First-principles data

a-InGaZnO₄ (cooling rate 270 K/ps), Ga atom (bonded to 5 O at 1.86 to 1.98 Å), defect-free, quenched sample 5 by r2SCAN with semicore states (remark: such values missed their lab check; a learned potential made the glass) -> C_Q (e²qQ/h) of ⁷¹Ga -11.9 MHz